Simulation summary

r2SCAN meta-GGA predicts that monoclinic InAu4Sb (P2/c) has a states at Fermi level with spin-orbit coupling of 0.34 per eV per atom.

r2SCAN meta-GGA predicts that hexagonal InPtLu (P-62m) has a states at Fermi level with spin-orbit coupling of 0.62 per eV per atom.

r2SCAN meta-GGA gives Rh6IrPt (P4/mmm) a states at Fermi level with spin-orbit coupling of 1.16 per eV per atom and a cohesive energy with spin-orbit coupling of 5.42 eV/atom.

r2SCAN meta-GGA gives monoclinic NiTi8Sb2 (C2/m) a states at Fermi level with spin-orbit coupling of 0.82 per eV per atom.

r2SCAN meta-GGA predicts that tetragonal MnHfSi (P4/nmm) has a states at Fermi level with spin-orbit coupling of 0.53 per eV per atom and a cohesive energy with spin-orbit coupling of 5.32 eV/atom.

r2SCAN meta-GGA predicts that tetragonal Cu2Pt9W (P4/mmm) has a states at Fermi level with spin-orbit coupling of 0.91 per eV per atom and a cohesive energy with spin-orbit coupling of 5.31 eV/atom.

r2SCAN+rVV10 predicts that trigonal Sn4BiTe7 (P-3m1) has a states at Fermi level with spin-orbit coupling of 0.38 per eV per atom.

r2SCAN meta-GGA gives tetragonal CuIr2Rh (P4mm) a states at Fermi level with spin-orbit coupling of 0.70 per eV per atom and a cohesive energy with spin-orbit coupling of 5.46 eV/atom.

r2SCAN meta-GGA predicts that rhombohedral In4Pt2Pd (R-3m) has a states at Fermi level with spin-orbit coupling of 0.46 per eV per atom.

r2SCAN meta-GGA gives orthorhombic AlW5V6 (Immm) a states at Fermi level with spin-orbit coupling of 0.71 per eV per atom and a cohesive energy with spin-orbit coupling of 5.89 eV/atom.

r2SCAN meta-GGA gives monoclinic Mo4W4Nb3 (C2/m) a states at Fermi level with spin-orbit coupling of 0.44 per eV per atom.

r2SCAN meta-GGA predicts that tetragonal Al4AuAg3Sr2 (P-4m2) has a states at Fermi level with spin-orbit coupling of 0.44 per eV per atom.

r2SCAN meta-GGA gives orthorhombic BiAlMg6 (Amm2) a states at Fermi level with spin-orbit coupling of 0.34 per eV per atom.

r2SCAN meta-GGA gives Sr3Ir3Si2 (Pnma) a states at Fermi level with spin-orbit coupling of 0.44 per eV per atom.

r2SCAN meta-GGA predicts that monoclinic ordered LaMg0.5Zn1.5Pt (Cm) has a states at Fermi level with spin-orbit coupling of 0.41 per eV per atom and a cohesive energy with spin-orbit coupling of 3.77 eV/atom.

r2SCAN meta-GGA predicts that Sc2TiIr5B2 (P4/mbm) has a states at Fermi level with spin-orbit coupling of 0.24 per eV per atom and a cohesive energy with spin-orbit coupling of 6.65 eV/atom.